We ran HSE on Ti_{Si}–F_{C} in 4H-SiC (P63mc) (4H polytype, charge 0, spin 1/2, on the hexagonal site of Si and the quasi-cubic site of C, about Cs symmetry, nucleus: Si with 4 C at 1.87 to 1.90 Å, 3.25 Å from the atom with the most spin, mean of 2 alike) (remark: the isotropic part lacks core polarization) and found that its ²⁹Si isotropic hyperfine coupling constant is -9.42 MHz and its anisotropic ²⁹Si hyperfine constant b (A∥ = a + 2b) is -0.66 MHz.